First-principles data

r²SCAN predicts that interstitial O in a stack of amorphous Al2O3 between Pt(111) electrodes (1.2 Å from the electrode's outer plane at interface 1, 9.9×10¹³ per cm²) (remark: one site in one model) has a number of electrons transferred from the defect to the electrode (Bader) of -1.02, a shortest bond length of the O atom, to Al of 1.88 Å and a Bader partial charge of O of -1.09 e.
ωB97M-V/C-PCM//B3LYP-D4 gives the aqueous reaction H2O2 + In(OH)2(OGa(OH)2(H2O))(H2O) → Ga(OH)2(OOH)(H2O) + In(OH)3(H2O) (undissociated molecules at 1 mol/L in pure water, no explicit solvent) (remark: checked against only a few measurements) a free-energy change ΔG from reactants to products at 25 °C of 53.0 kJ/mol.
PBEsol ΔSCF on r2SCAN+rVV10 geometries predicts that a surface Hf atom (bonded to 6 O, and to O of the adsorbate; 3.2 Å below the adsorbate-free surface's top heavy atom) beside intact adsorbed EtCOOH on non-crystalline HfO<sub>2</sub> carrying 6.7 OH per nm² of surface (adsorbate coverage of 0.84 per nm²) (remark: its lab check passed, but had no case like this; one small patch, and a learned potential made the glass; less sure for a transition metal in a compound) has a ΔE<sub>B</sub>(Hf 4f7/2) relative to the substrate line of 0.36 eV.
r2SCAN + T-matrix and Boltzmann transport predicts that O incorporated on the P sublattice in B3 AlP (q = +1, O relaxed off-site, no electron–phonon scattering, defect density 1e20 cm⁻³) (remark: this method missed its lab check on dopants that give free carriers; the defect's scattering is probably a little low) has a lattice thermal conductivity at 300 K with defect scattering from force-constant changes only of 50.4 W/m·K.